DFT results

crystal; theory; remark; result
F-43m TiPtSn (100)/I-4m2 KGa3 (112) interface; r²SCAN+rVV10 with HSE06 band edges; -; "VBO (TiPtSn − KGa3) -0.40 eV; CBO (TiPtSn − KGa3) 0.29 eV"
P42/mnm SnO2(100) on P4mm BaTiO3(110); r²SCAN+rVV10 with HSE06 band edges; -; "VBO (SnO2 − BaTiO3) -0.59 eV; CBO (SnO2 − BaTiO3) -1.03 eV"
R-3m KPrO2 (10-14)/P21/c Sr2B2O5 (001) interface; r²SCAN+rVV10 with HSE06 band edges; 4f levels left out; "VBO (KPrO2 − Sr2B2O5) 0.90 eV; CBO (KPrO2 − Sr2B2O5) -0.24 eV"
Cmcm KCuO2 (010)/Pnma GeS (100) interface; r²SCAN+rVV10 with HSE06 band edges; -; "VBO (KCuO2 − GeS) -0.28 eV; CBO (KCuO2 − GeS) 0.97 eV"
P-4m2 Si3Ge (112) [diamond structure (110)]/Fd-3m ZnAl2O4 (110) interface; r²SCAN+rVV10 with HSE06 band edges; -; "VBO (Si3Ge − ZnAl2O4) 3.55 eV; CBO (Si3Ge − ZnAl2O4) -1.66 eV"
I-42m Cu2ZnGeSe4 (101)/P-3m1 La2O3 (0001) interface; r²SCAN+rVV10 with HSE06 band edges; -; "VBO (Cu2ZnGeSe4 − La2O3) 2.10 eV; CBO (Cu2ZnGeSe4 − La2O3) -2.38 eV"
I-42d ZnGeP2(110) on I-42d CuGaS2(110); HSE06 hybrid DFT; not checked against measurements; "VBO (ZnGeP2 − CuGaS2) 0.31 eV; CBO (ZnGeP2 − CuGaS2) -0.01 eV"
I-43m Li3NbO4 (100)/P4/nmm TmOI (001) interface; r²SCAN+rVV10 with HSE06 band edges; 4f levels left out; "VBO (Li3NbO4 − TmOI) -0.67 eV; CBO (Li3NbO4 − TmOI) 0.80 eV"
I41/a SrWO4(001) on Cmcm Ta3N5(110); r²SCAN+rVV10 with HSE06 band edges; -; "VBO (SrWO4 − Ta3N5) -2.69 eV; CBO (SrWO4 − Ta3N5) 1.03 eV"
I-42d ZnSnP2(110) on P-4m2 Si3Ge(112) [diamond structure (110)], fit 3; r²SCAN+rVV10; not checked against measurements; "VBO (ZnSnP2 − Si3Ge) -0.38 eV; CBO (ZnSnP2 − Si3Ge) 0.46 eV"
P42/m La2Pd2O5 (100)/I41/a SrZnF4 (101) interface; r²SCAN+rVV10 with HSE06 band edges; -; "VBO (La2Pd2O5 − SrZnF4) 3.83 eV; CBO (La2Pd2O5 − SrZnF4) -0.96 eV"
F-43m BP (111)A/F-43m SiC (111)B interface, lattice match 3; HSE06 hybrid DFT; not checked against measurements; "VBO (BP − SiC) 1.96 eV; CBO (BP − SiC) 1.70 eV"